Compound	Symmetry	System	observed	Method	Remark	Result
IrNi5	Cmmm, no. 65	-	-	r2SCAN meta-GGA	-	min. optical phonon freq. at Γ (imag. as negative) 146.2 cm^-1
Sr4ZnIn	P4/mmm	+1.2% uniaxial strain along [001]	-	r2SCAN meta-GGA	-	electronic density of states near the Fermi level (within about 0.2 eV) 0.779 states/eV per atom; ΔE vs. the undeformed cell 0.526 meV/atom; σ (uniaxial, tension positive) 0.300 GPa
BaRh2Sb	R-3m, no. 166	-	-	MACE-MPA-0 (machine-learned potential)	-	elastic stiffness coefficient c44 23.35 GPa; ν_H 0.290; v_L (polycrystal) 3.744 km s⁻¹; shear sound speed (polycrystalline) 2.035 km s⁻¹; θ_D from elastic constants 229.1 K
In5Sb3Te3	Pmm2	-	-	r2SCAN meta-GGA	without LO-TO splitting	highest phonon wavenumber at q = 0 (without LO–TO splitting) 186 cm^-1
Ba2N2Br	C2/c, no. 15	uniaxial [100] strain of -0.8%	-	PET-MAD-S 1.6 (machine-learned potential)	-	ΔE vs. the undeformed cell 0.201 meV/atom; σ (uniaxial, tension positive) -0.319 GPa
Ba2CuNiO4	C2/m, no. 12	ε_biax = -1% in the (001) plane	-	GW (G₀W₀@r2SCAN)	-	computed energy band gap 2.10 eV
Sc6Ni2RuIr3	C2/m, no. 12	-	-	r2SCAN+rVV10	-	electronic density of states near the Fermi level (within about 0.4 eV) 0.407 states/eV per atom; mixing enthalpy with respect to P4/mmm Sc2RuIr and P4/mmm Sc2NiIr -13.58 meV/atom
Mn2C	I4/mcm	-	-	r2SCAN+SOC	-	total magnetic moment per atom 1.70 μ_B/atom
FrBrCl	C2/m, no. 12	P = 3 GPa	-	PET-MAD-S 1.6+D3(BJ) (machine-learned potential)	-	atomic volume 35.0 Å^3/atom
ZnBiS2Cl	C2/m, no. 12	-	-	r2SCAN meta-GGA	without LO-TO splitting	highest phonon wavenumber at q = 0 (without LO–TO splitting) 327 cm^-1
BaIr2As2	I4/mmm, no. 139	-	-	PET-OMat-S (machine-learned potential)	-	min. optical phonon freq. at Γ (imag. as negative) 70.78 cm^-1
ZnPb4Se2Te3	I-4m2	-	-	r2SCAN meta-GGA	-	directional harmonic mean hole mass ⟨1/m_h*⟩⁻¹ 0.569 m_e
TiAu2Cu	P4/mmm, no. 123	-	-	mBEEF	-	atomic volume 15.4 Å^3/atom
In3Sn	I4/mmm	-	-	DFT (PBEsol)	-	formation enthalpy -0.01 eV per atom
Cu2ZnSnSeS3	Cm, no. 8	-	-	r2SCAN meta-GGA	-	calculated density 4.905 g/cm³; average nearest-neighbor distance 2.336 angstrom; lattice constant a 7.759 angstrom; b-axis lattice constant 7.720 angstrom; c 5.497 angstrom; ∠(a, c) of the conventional cell 90.21 deg
WV3C4	Pmm2, no. 25	-	-	HSE06 hybrid DFT	-	formation enthalpy -0.13 eV per atom
2H-ZnSe	-	ε_biax = -1% in the (11-20) plane	unstrained ZnSe (wurtzite, P63mc): band gap 2.8 eV	evGW0@r2SCAN	-	computed direct band gap 2.874 eV
HfMoTi2Si4	Pm, no. 6	-	-	HSE06 hybrid DFT	-	electronic density of states near the Fermi level (within about 0.2 eV) 0.357 states/eV per atom
Nb6C2ON3	Cm, no. 8	ε_biax = +1.2% in the (001) plane	-	HSE06 hybrid DFT	-	atomic volume 11.7 Å^3/atom
Li2BaZrO4	I-42m	-	-	HSE06 hybrid DFT	-	computed energy band gap 5.65 eV
CaIr2Ge2	Fmmm, no. 69	-	-	DFT-LDA	-	electronic density of states near the Fermi level (within about 0.4 eV) 0.301 states/eV per atom
MnAs2	Pnnm, no. 58	-	-	DFT-LDA	-	atomic volume 15.0 Å^3/atom
Al3InS6	Cm	+1% biaxial strain in the (001) plane	-	r2SCAN meta-GGA	-	static relative permittivity 6.6
Sr2Ga2Al2TeS7	Cm, no. 8	uniaxial ε_[100] = +2.4%, ε_⊥ = 0	-	r2SCAN meta-GGA	without LO-TO splitting	highest phonon wavenumber at q = 0 (without LO–TO splitting) 461 cm^-1
MgHfPtZn	F-43m	+1.5% biaxial strain in the (001) plane	-	DFT (PBEsol)	-	min. optical phonon freq. at Γ (imag. as negative) 93.99 cm^-1
CaZn2Al	R-3m, no. 166	-	-	HSE06 hybrid DFT	doubtful: it includes the strain energy of another functional's geometry	formation enthalpy -0.17 eV per atom
Tl2HSeBr	P21/m	+2.4% biaxial strain in the (001) plane	-	DFT (PBEsol)	without LO-TO splitting	highest phonon wavenumber at q = 0 (without LO–TO splitting) 2219 cm^-1
ordered Zr0.5Ti0.5Zn2	F-43m, no. 216	ε_biax = +1.5% in the (001) plane	-	PET-OMat-S (machine-learned potential)	without LO-TO splitting	highest phonon wavenumber at q = 0 (without LO–TO splitting) 278 cm^-1
SrLa2ZrO6	R3, no. 146	-	-	DFT (PBEsol)	-	effective mass of electrons 0.63 m_e
TiPd5	Cmmm, no. 65	-	-	DFT (PBEsol)	-	atomic volume 14.5 Å^3/atom
ScHfIr2	I4/mmm, no. 139	-	-	DFT (PBEsol)	without LO-TO splitting	highest phonon wavenumber at q = 0 (without LO–TO splitting) 272 cm^-1
NaICl2	P6_3/mmc, no. 194	-	-	PET-OMat-S (machine-learned potential)	-	atomic volume 34.1 Å^3/atom